Computed values

PdNiSn4 (P4/mmm, No. 123) | SCAN | density of electronic states g(E) within roughly 0.4 eV on either side of the Fermi level 0.367 states/eV per atom
MgPt3Se8 (R-3m, No. 166) | r2SCAN+D3(BJ) | density of electronic states g(E) within roughly 0.4 eV on either side of the Fermi level 0.429 states/eV per atom
Ga6N3PAs2 (P31m, No. 157) | vdW-DF-C09 | density of electronic states g(E) within roughly 0.4 eV on either side of the Fermi level 0.103 states/eV per atom
AsO (P-1, No. 2) | HSE06+D3(BJ) | density of electronic states g(E) within roughly 0.4 eV on either side of the Fermi level 0.037 states/eV per atom